DFT results

Crystal, Symmetry, System, Theory, Remark, Result
rhombohedral ZnInPS, R3m, v(P) defect, r2SCAN with HSE06 band edges, further charges may be stable, E(0/+) - E_VBM 0.88 eV; E_CBM - E(0/+) 0.81 eV; E(-/0) - E_VBM 1.31 eV; E_CBM - E(-/0) 0.38 eV
perovskite gadolinium scandate, -, -, r2SCAN, -, shortest Sc–O bond length 2.09 Å; shortest Gd–O bond length 2.26 Å
tetragonal potassium sodium beryllium oxide K2Na4Be2O5, P4_2/mnm, "N(O) defect, 8j site at (0.23, 0.23, 0.36)", r2SCAN with HSE06 band edges, -, N_unpaired (q = +1) 0.00; N_unpaired (q = 0) 1; N_unpaired (q = -1) 0.00
trigonal SrCu2GeS4, P3_221, "(10-10)-oriented surface, S termination above Ge, from the bulk band edges", r2SCAN, -, E_vac − E_VBM 4.93 eV
rutile germania, -, (Sb(Ge) + v(Ge)) complex, PBE0, the host may rearrange around Sb_Ge–v_Ge(+1); v_Ge(0) can rearrange into a lower defect; the host may rearrange around v_Ge(0); v_Ge can rearrange into a lower defect, "binding energy (Sb(Ge)^• + v(Ge)^× ⇌ (Sb(Ge)-v(Ge))^•, positive if bound) 0.67 eV"
monoclinic calcium molybdenum oxide CaMoO3, P2_1/c, "(1 0 0)-oriented surface, O termination above Mo and O and, on the other side, CaO termination above O", r2SCAN+U, -, mean specific surface energy 1.32 J/m^2; surface LUMO depth below the bulk conduction band minimum 0.51 eV; mean tensile surface stress averaged over in-plane directions 1.1 N/m
CaAg2O4, I41/a, F on O's site, HSE06, further charges may be stable, E(0/+) - E_VBM 1.72 eV; E_CBM - E(0/+) 0.76 eV; E(-/0) - E_VBM 2.17 eV; E_CBM - E(-/0) 0.31 eV
1T-zirconium disulfide, -, "S vacancy hopping, ion charge: -2, path: the easiest", r2SCAN+rVV10 on a learned potential's paths, -, activation energy for migration 1.57 eV
trigonal scandium indium oxide Sc2In4O9, P-3c1, "v(In) defect, Wyckoff position 4d (1/3, 2/3, 0.02)", r2SCAN with HSE06 band edges, further charges may be stable, zero-phonon transition energy for electron capture by the q = -2 defect 2.10 eV; Franck–Condon relaxation energy on electron trapping by the -2 charge state 1.14 eV; mean phonon energy of the q → q − 1 electron-capture transition with q = -2 56 meV; lower limit of the Huang-Rhys parameter for electron capture at q = -2 20.5; classical barrier height Eb for radiationless electron capture at defect charge -2 0.20 eV; photoluminescence peak energy for radiative recombination of a conduction-band electron with the defect in charge state -2 0.96 eV
GdxHo1−xTaO4 (x = 0.5), P2/c, configurationally random alloy, r2SCAN, -, atomic volume 12.3 Å³/atom
Ge3As2Te6, R-3m, -, r2SCAN+rVV10, -, exfoliation energy 20.7 meV/Å²; E_exfoliation 28 meV/atom; ionization potential of the 2D sheet 4.56 eV
wurtzite gallium nitride, -, (Ge(Ga) + S(N)) complex, r2SCAN, at or just beyond a band edge in HSE06, E(0/2+) - E_VBM 2.58 eV
polar orthorhombic hafnia, Pca2_1, (Si(Hf) + Si(Hf)) complex, PBE0, the host may rearrange around Si_Hf–Si_Hf(+2), E(+/2+) - E_VBM 1.03 eV
orthorhombic rubidium molybdenyl iodate, Pna2_1, "Sr(Rb) defect, in equilibrium with the host's decomposition products", r2SCAN with HSE06 band edges, further charges may be stable, formation energy at the VBM for charge state +1 -0.62 eV; formation energy at the VBM for charge state 0 2.16 eV
yttrium aluminium monoclinic (YAM), -, "(0 0 1)-oriented surface, O termination above O and Y, from the bulk band edges", r2SCAN, -, E_vac − E_CBM 1.39 eV
rhombohedral cobalt indium tin sulfide Co3InSnS2, R-3m, -, r2SCAN, -, shortest Co–S bond length 2.15 Å; shortest Co–Sn bond length 2.63 Å; shortest Co–In bond length 2.72 Å
MgZn7O8, P3m1, "Ce on Zn's site, site 1b at 1/3 2/3 0.5", r2SCAN with HSE06 band edges, further charges may be stable, N_unpaired (q = +2) 0.00; N_unpaired (q = +1) 1
monoclinic BaZn2(AsO4)2, P2_1/c, "Li(Zn) defect, Wyck. 4e, frac. coords [0.43, 0.08, 0.72]", r2SCAN with HSE06 band edges, further charges may be stable, E(-/0) - E_VBM 1.83 eV; E_CBM - E(-/0) 3.37 eV
Fr3Lu(PO4)2, P-3m1, "N on O's site, site 6i at 0.19 0.81 0.64, in the growth that favours it most", r2SCAN with HSE06 band edges, -, ΔHf (EF = E_VBM + Eg/2) 1.85 eV
rhombohedral GST-427, R-3m, -, r2SCAN+rVV10, -, vertical distance between the top and bottom atoms of a layer 21.10 Å; monolayer strain on release from the crystal -0.2 %; interlayer d-spacing of the bulk 24.11 Å; min. interlayer contact length 3.90 Å
brannerite-type ZnV2O6, C2/m, V vacancy, r2SCAN with HSE06 band edges, further charges may be stable, full width at half maximum of the emission band at 300 K for hole capture at charge -5 0.40 eV
BaPt3, R-3m, "(10-11) surface, ending in Pt over Ba and, on the other side, ending in Pt over Pt and Ba", r2SCAN, -, mean specific surface energy 1.42 J/m^2; mean tensile surface stress averaged over in-plane directions 1.1 N/m
RbHSO4, Pc, "interstitial Li, in the growth that favours it most", r2SCAN with HSE06 band edges, further charges may be stable, ΔHf (EF = E_VBM + Eg/2) 2.15 eV
monoclinic Lu2O2(O2), C2/m, "N(O) defect, 4i site at (0.4, 0, 0.55)", r2SCAN with HSE06 band edges, -, E(0/+) - E_VBM 2.02 eV; E_CBM - E(0/+) 3.91 eV; E(-/0) - E_VBM 2.68 eV; E_CBM - E(-/0) 3.25 eV